DFT results

With DFT (PBEsol), we obtain for cubic Mn$_3$BeSe$_4$ (manganese beryllium selenide) (space group P$\bar{4}$3m, No. 215) (remark: not the ground state) a K$_0$ of 60 GPa.